Simulation summary

Compound & Symmetry & System & experiment & Method & Remark & Result \\
\hline
Pt$_{3}$Fe$_{5}$ & Im$\bar{3}$m & - & - & MACE-MPA-0 (machine-learned potential) & - & volume 13.8 Å³/atom \\
Hf$_{2}$Ti$_{3}$C$_{2}$N$_{3}$ & R3m & +2.4% isotropic strain within the (0001) plane & - & DFT-r2SCAN & - & volume 11.1 Å³/atom \\
CuNaRbBr$_{4}$ & I$\bar{4}$m2 & - & - & PET-OMat-S (machine-learned potential) & - & shear modulus (Hill average) 5.11 GPa; Young's modulus (Hill average) 13.27 GPa; elastic constant C11 26.69 GPa; elastic constant C12 21.06 GPa; elastic constant C13 4.21 GPa; elastic constant C33 9.58 GPa \\
ZnCaO$_{2}$ & R3m & R3m ordering, 38% unlike pairs & - & DFT-PBEsol & - & calculated band gap 2.31 eV \\
Mo$_{3}$WHf$_{2}$N$_{6}$ & P3m1 & -0.75% isotropic strain within the (0001) plane & - & optB88-vdW & - & calculated band gap 0.00 eV \\
K3Sb & P63/mmc & - & - & PET-OMAD-S+D3(BJ) (machine-learned potential) & - & shear modulus (Hill average) 8.18 GPa; Young's modulus (Hill average) 20.62 GPa; elastic constant C11 29.91 GPa; elastic constant C12 11.64 GPa; elastic constant C13 3.45 GPa; elastic constant C33 32.63 GPa \\
Be5Sc & P6/mmm & - & - & RPBE & - & volume 10.7 Å³/atom \\
Fe2CoPt5 & P4/mmm & - & - & DFT-PBE & - & density of states within about 0.2 eV of the Fermi level 0.759 states/eV per atom; spin polarisation near the Fermi level -21.90 %; largest spin moment on one atom 3.061 μB \\
A-La$_{2}$O$_{3}$ & - & +2.25% isotropic strain within the (0001) plane & unstrained La2O3 (P-3m1): electronic permittivity = 4 (refractive index squared), refractive index = 2.03 (at 589 nm, only one index listed) & DFT-PBEsol & - & lowest optical phonon at the zone centre (negative if imaginary) 103.8 cm⁻¹; mean electronic relative permittivity 4.909; long-wavelength refractive index (mean over directions) 2.216; birefringence (extraordinary less ordinary index) 0.007 \\
Al$_{4}$PAs$_{3}$ & Pmm2 & - & - & MACE-MPA-0+D3(BJ) (machine-learned potential) & - & lowest optical phonon at the zone centre (negative if imaginary) 88.67 cm⁻¹ \\
RuNi3Ge2Si2 & Pm & - & - & MACE-MPA-0 (machine-learned potential) & - & volume 13.3 Å³/atom \\
MoWO$_{6}$ & P4mm & P = 1.5 GPa & - & DFT-PBE & without LO-TO splitting & top optical phonon 995 cm-1 \\